Calculated properties

Ag1 Sc1 Sn1 (space group P6_3mc, #186) by BEEF-vdW -> D(E) averaged from about 0.4 eV below to about 0.4 eV above EF 0.325 states/eV per atom